Task: estimate the r²SCAN result for CdCaC$_{2}$O$_{6}$ (R$\bar{3}$) (on the lattice of CaMgC2O6).
Answer: lowest optical-branch frequency at the BZ center (negative for an imaginary mode) -43.65 1/cm, relative permittivity ε$_{r}$ (electronic contribution, averaged over directions) 2.957, zero-frequency electronic refractive index (directional average) 1.720 and optical birefringence (extraordinary minus ordinary) -0.197